Simulation summary

Crystal  Space group  System  Theory  Result  measured
W2SnS5Se  -  freestanding sheet  DFT (PBE)  average nearest-neighbor distance ⟨dNN⟩ 2.458 Å; vertical height h between the lowest and highest atoms 3.275 Å; unit-cell edge length a 3.334 Å; b-axis lattice constant 18.08 Å; average Sn-site bond length (6 nearest neighbors) 2.669 Å  -
BaMnSb2  I4/mmm  uniaxial strain ∥ [001]: +1.5%, transverse dimensions constant  DFT (PBEsol)  average nearest-neighbor distance ⟨dNN⟩ 3.007 Å; minimum first-shell coordination distance d_min of Sb 2.691 Å; distance from antimony to the furthest atom in its first coordination sphere 3.103 Å  -
ZrFe6Ge6  P6/mmm  +1.5% shear strain between [1-100] and [11-20]  DFT (PBE)  average nearest-neighbor distance ⟨dNN⟩ 2.523 Å; minimum first-shell coordination distance d_min of Ge 2.486 Å; distance from germanium to the furthest atom in its first coordination sphere 2.771 Å  -
TaRu  Pm-3m  using the ZrRu cell parameters  DFT (PBE)  average nearest-neighbor distance ⟨dNN⟩ 2.831 Å; average Ta-site bond length (8 nearest neighbors) 2.831 Å  -
InSbSe2Te  -  sheet, on the lattice of BiSbSe2Te  DFT (PBEsol)  average nearest-neighbor distance ⟨dNN⟩ 2.818 Å; vertical height h between the lowest and highest atoms 6.693 Å; average In-site bond length (6 nearest neighbors) 2.902 Å  -
fcc copper  -  -  DFT (PBE)  average nearest-neighbor distance ⟨dNN⟩ 2.569 Å; unit-cell edge length a 3.633 Å; average Cu-site bond length (12 nearest neighbors) 2.569 Å  a = 3.607 Å (fcc, X-ray diffraction)
NiCu2Sn  Pmmn  using the AgCu2Sn cell parameters  DFT (PBEsol)  average nearest-neighbor distance ⟨dNN⟩ 2.656 Å; average Ni-site bond length (12 nearest neighbors) 2.791 Å  -
alpha-trisilicon tetranitride  -  -2.25% biaxial strain in (0001), no Poisson relaxation  DFT (PBE)  average nearest-neighbor distance ⟨dNN⟩ 1.717 Å; minimum first-shell coordination distance d_min of Si 1.712 Å; distance from silicon to the furthest atom in its first coordination sphere 1.740 Å  -